DFT results

| formula | symmetry | case | method | result |
|---|---|---|---|---|
| Sc2SnN | P63/mmc | (10-10) surface, 14.1 Å film | DFT-HSE06 | density of electronic states g(E) within roughly 0.2 eV on either side of the Fermi level 0.443 states/eV per atom |
| Al<sub>6</sub>CuNiPt<sub>2</sub> | Cm | - | GAM | density of electronic states g(E) within roughly 0.2 eV on either side of the Fermi level 0.226 states/eV per atom |
| ordered Mg<sub>2</sub>In<sub>2.5</sub>Ga<sub>0.5</sub>(100) | P-1 | film 10.2 angstroms in thickness | DFT (LDA) | density of electronic states g(E) within roughly 0.2 eV on either side of the Fermi level 0.478 states/eV per atom |
| Ru<sub>2</sub>LaSb<sub>2</sub>(101) | I4/mmm | film 8.2 angstroms in thickness | N12 | density of electronic states g(E) within roughly 0.2 eV on either side of the Fermi level 1.007 states/eV per atom |
| TaNb2Mn3 | P4/mmm | (110) surface, 4.3 Å film | AM05 | density of electronic states g(E) within roughly 0.2 eV on either side of the Fermi level 1.224 states/eV per atom; spin polarization near the Fermi level -32.28 %; largest single-site spin moment (m<sub>max</sub>) 1.985 μ_B |
| Bi<sub>2</sub>AuCa(101) | P4/nmm | film 12.6 angstroms in thickness | DFT-HSE06 | density of electronic states g(E) within roughly 0.2 eV on either side of the Fermi level 0.312 states/eV per atom |
| Al12Si | Im-3 | (001) surface, 11.4 Å film | HISS | density of electronic states g(E) within roughly 0.2 eV on either side of the Fermi level 0.325 states/eV per atom |
| PtLaGe<sub>3</sub> | I4mm | - | DFT-HSE06 | density of electronic states g(E) within roughly 0.2 eV on either side of the Fermi level 0.212 states/eV per atom |